Calculated properties

crystal & system & method & remark & result \\
\hline
an O vacancy near the interface of amorphous SiO2 on β-Ga2O3(010) & 5.8 Å into the amorphous SiO2 from interface 1, at a site bonded to 2 Si & HSE06 hybrid DFT & one site in one model; includes a wider rearrangement of the stack; not converged with the cell's size; this method missed its lab check & effective correlation energy U (charge +1) -1.37 eV \\
Si on C's site near the interface of nitrided SiO2 on the polar faces of 4H-SiC & 3.1 Å into the 4H-SiC from interface 2, the C face, (000-1), of 4H-SiC against nitrided SiO2, at a site bonded to 4 Si & TASK & one site in one model; not converged with the cell's size; the same calculation in HSE06 missed its lab check & effective correlation energy U (charge 0) 1.43 eV \\
O vacancy near the interface in Hf$_{0.5}$Zr$_{0.5}$O$_2$/SiO$_2$/Si(001) & 0.6 Å into the amorphous SiO2 from interface 2, the first interface of SiO2 with Hf0.5Zr0.5O2, at a site bonded to 2 Si & r2SCAN meta-GGA & one site in one model; the carrier is trapped on other atoms nearby; not converged with the cell's size; the same calculation in HSE06 missed its lab check & effective correlation energy U (charge +1) -2.58 eV \\
interstitial O near the Si(001)/Si$_4$O$_5$N$_2$ interface & on the amorphous Si$_4$O$_5$N$_2$ side of interface 1 at 2.7 Å, 1 N + 1 Si neighbours in the 0 state and 2 Si in the -2 state & r2SCAN meta-GGA & one site in one model; not converged with the cell's size; the same calculation in HSE06 missed its lab check & effective correlation energy U (charge -1) 0.43 eV \\
Si monovacancy near the interface between Al$_2$O$_3$ and Si(001) & 3.0 Å into the Si from interface 2, the lower (001) face of Si against Al2O3, at a site bonded to 4 Si & HSE06 hybrid DFT & one site in one model; a nearby site is lower; a lower state of another sort isn't counted; a broken-symmetry spin state; this method missed its lab check & effective correlation energy U (charge +1) 0.27 eV; effective correlation energy U (charge 0) 0.66 eV \\
interstitial oxygen in amorphous gallium zinc oxide (Ga:Zn = 1:2) & site whose relaxed q = 0 state is a peroxy group, bonds in Å: first O to Ga 1.89 and Zn 1.98, second O to Zn 1.96 and 1.98 & HSE06 hybrid DFT & a learned potential made the glass; not checked against measurements, and a related check on crystals missed; a single hole may be bound too weakly; one site in one model; includes a lasting rearrangement of the glass; a lower form of another sort isn't counted & effective correlation energy U -0.67 eV \\
nitrogen interstitial close to the SiO$_2$/Si$_3$N$_4$ interface & 5.9 Å from interface 1 in a-Si$_3$N$_4$, bonded to 3 Si for q = +1 and to 3 Si for q = -1 & TASK & one site in one model; the defect moves or rebonds away from this site; the same calculation in HSE06 missed its lab check & effective correlation energy U (charge 0) 1.00 eV \\
interstitial O near the interface of Al2O3 on GaN(0001) & 5.4 Å into the GaN from interface 2, the N face, (000-1), of GaN against Al2O3, bonded to 4 Ga at charge +2, bonded to 2 Ga + 1 N at charge 0 & HISS & one site in one model; includes a wider rearrangement of the stack; the defect moves or rebonds away from this site; the same calculation in HSE06 missed its lab check & effective correlation energy U (charge +1) 0.36 eV \\
interstitial Si near the interface of HfO2/SiO2 on Si(001) & 1.3 Å into the amorphous HfO2 from interface 2, the first interface of SiO2 with HfO2, bonded to 1 Hf + 3 O at charge +2, bonded to 3 O + 1 Si at charge 0 & r2SCAN meta-GGA & one site in one model; includes a wider rearrangement of the stack; its depth differs with its charge; the same calculation in HSE06 missed its lab check & effective correlation energy U (charge +1) 0.27 eV \\
substitutional nitrogen (N_O) near the interface in an amorphous HfO$_2$-on-InGa$_3$Zn$_2$O$_8$ stack, both layers amorphous & mixed Ga/Hf coordination (2 Ga, 1 Hf), 1.5 Å inside a-InGa$_3$Zn$_2$O$_8$ from interface 1 & r2SCAN meta-GGA & one site in one model; includes a wider rearrangement of the stack; not converged with the cell's size; an unsure charge correction; the same calculation in HSE06 missed its lab check & effective correlation energy U (charge +1) 0.99 eV \\